1. Rb₂Mg₂AsSb (No. 99): optPBE-vdW hole mass (harmonic mean over directions) 0.547 m_e, shear modulus (Hill average) 14.86 GPa, Young's modulus (Hill average) 36.89 GPa, elastic constant C11 54.83 GPa, elastic constant C12 8.69 GPa
2. Ga₂Al₂PAs₃ (No. 42), -1.5% biaxial strain parallel to (001): PET-OMat-S (machine-learned potential) volume 22.5 Å³ per atom
3. Ta₄Nb₃ (No. 191): DFT (r2SCAN) formation energy 0.13 eV per atom
4. Sc₃InN₄ (No. 139), under 1.5 GPa: DFT (PBEsol) volume 11.4 Å³ per atom